{"compound": "WF6 adsorbed on Ru(0001), with a quarter layer of O in hcp hollows (2×2)", "system": "coverage 0.99 per nm², intact", "method": "r2SCAN+rVV10", "remark": "partly dissociated, with a bond stretched by over 18%; a bond of the surface opens", "closest bonding distance of adsorbate F to surface Ru [Å]": 2.03, "closest bonding distance of adsorbate W to surface O [Å]": 1.79, "largest Δr(W–F) upon adsorption [Å]": 0.350}